Calculated properties

Compound, Space group, System, Functional, Remark, EA [eV]
monoclinic In2Ga2Se3Te, #6, "free-standing 2D crystal, 3L", rVV10, doubtful, 5.20
orthorhombic Pb3S2Se, #71, "(1 0 0) surface plane, d_slab = 4.2 Å", hybrid DFT (HSE06), -, 2.86
MgSnN2, Pna21, "(100) surface, 14.8 Å film", hybrid DFT (HSE06), -, 4.01
trigonal Cs3F2Cl, #164, "(11-20) surface plane, d_slab = 11.0 Å", optB88-vdW, -, 1.40
orthorhombic cadmium mercury telluride (Cd2HgTe3), #31, "(1 0 0) surface plane, d_slab = 9.2 Å", DFT (PBEsol), -, 4.03
HfZrS2Se2, -, free-standing 2D crystal, hybrid DFT (HSE06), -, 4.97
monoclinic Bi3SbTe6, #11, "(0 1 0) surface plane, d_slab = 4.3 Å", DFT-LDA, -, 4.08
orthorhombic CuAsSe2, #33, "(1 0 0) surface plane, d_slab = 3.8 Å", DFT-LDA, -, 4.60
trigonal KNaGe2As2, #156, "(11-20) surface plane, d_slab = 3.8 Å", TASK, -, 1.71
tetragonal Li2PbGeSe4, #121, "(1 0 0) surface plane, d_slab = 3.4 Å", WC, -, 3.61
BaBePH, P3m1, "(11-20) surface, 9.9 Å film", hybrid DFT (HSE06), -, 1.93
BiIn3Te6, -, sheet, HISS, -, 4.26